DFT results

3C-SiC, complex formed by a boron atom occupying a carbon lattice site and a boron atom occupying a carbon lattice site, 3C polytype, charge -1, spin 1/2, about C2v symmetry, nucleus: B with 4 Si at 1.92 to 1.97 Å, part of the defect and with the most spin, mean of 2 alike | r2SCAN on HSE06 geometries (remark: in a test radical the isotropic part was over 25% off the all-electron value) | isotropic ¹¹B hyperfine coupling a 37.1 MHz | axial ¹¹B hyperfine coupling b (A∥ = a + 2b) 17.2 MHz
BN (F-43m), N on B's site, charge -1, spin 1/2, about Cs symmetry, nucleus: B with 4 N at 1.55 to 1.61 Å, 3.11 Å from the atom with the most spin, mean of 2 alike | DD-PBE0 on HSE06 geometries | isotropic ¹¹B hyperfine coupling a 4.15 MHz | axial ¹¹B hyperfine coupling b (A∥ = a + 2b) 1.36 MHz | quadrupole coupling eQVzz/h of ¹¹B 0.51 MHz | net spin on the atom (in its Voronoi cell) 0.003 electrons
sinoite (Si2N2O), complex formed by a fluorine atom occupying an oxygen lattice site and a boron atom occupying a silicon lattice site, charge -1, spin 1/2, about C1 symmetry, nucleus: B with 3 N at 1.47 to 1.49 Å, part of the defect, 3.5 Å from the atom with the most spin | PBEsol on HSE06 geometries (remark: this charge is never the stable one) | isotropic ¹¹B hyperfine coupling a -0.34 MHz | axial ¹¹B hyperfine coupling b (A∥ = a + 2b) 1.16 MHz | quadrupole coupling eQVzz/h of ¹¹B 2.99 MHz | net spin on the atom (in its Voronoi cell) 0.026 electrons
alpha-quartz SiO2, complex formed by lithium at an interstitial site and a boron atom occupying a silicon lattice site, charge -1, spin 1/2, about C1 symmetry, nucleus: B with 4 O at 1.43 to 1.50 Å and 1 Li at 2.42 Å, part of the defect, 4.84 Å from the atom with the most spin | PBEsol on HSE06 geometries (remark: this charge is never the stable one) | isotropic ¹¹B hyperfine coupling a 1.17 MHz | axial ¹¹B hyperfine coupling b (A∥ = a + 2b) 0.35 MHz | quadrupole coupling eQVzz/h of ¹¹B -0.63 MHz | net spin on the atom (in its Voronoi cell) 0.000 electrons